ScHfN2 (P4/mmm, No. 123), lead atom occupying a hafnium lattice site (PbHf), site fraction 1/8 by SevenNet-l3i5 (machine-learned potential) -> substitution energy 6.32 eV
Cs3HSe2O8 phase III, rubidium atom occupying a cesium lattice site (RbCs) (9-fold site), site fraction 1/6 by PBEsol+D3(BJ) (remark: doubtful: it includes the strain energy of another functional's geometry) -> substitution energy 0.31 eV
A15 Mo3Ge, antimony atom occupying a germanium lattice site (SbGe), site fraction 1/8 by rev-vdW-DF2 (remark: doubtful: it includes the strain energy of another functional's geometry) -> substitution energy 1.17 eV
PtAuCuIn (I-4m2, No. 119), manganese atom occupying a platinum lattice site (MnPt), site fraction 1/8 by r²SCAN+rVV10 (remark: doubtful: it includes the strain energy of another functional's geometry) -> substitution energy 0.72 eV